First-principles data

With DFT-r2SCAN, we obtain for the (11-2) surface of Y5Ru2O12 [C2/m] an electron affinity χ from a semilocal functional of 4.40 eV and a semilocal ionisation potential IP = E_vac − E_V of 5.66 eV.
With r²SCAN+rVV10, we obtain for the Hf1 I6 In2 (0001) surface [R-3] an electron affinity χ from a semilocal functional of 3.86 eV and a semilocal ionisation potential IP = E_vac − E_V of 5.84 eV.